Computed values

compound, space group, system, method, ionization energy [eV]
(20-1) monoclinic Bi2O6W surface, "C2/m, No. 12", "top layer 2 O, then O, from the bulk band edges", r²SCAN, 6.78
(100) cubic AlAs4In3 surface, "P-43m, No. 215", "top layer half a layer of In, then 2 As, from the bulk band edges", HSE06, 5.00
Cd2Si2As3P, C2, "(100) surface, ending in half a plane of As over CdSi, from the bulk band edges", HSE06, 5.63
(100) orthorhombic BaO4Y2 surface, "Pnma, No. 62", "top layer half a layer of Ba, then O, from the bulk band edges", r²SCAN, 3.35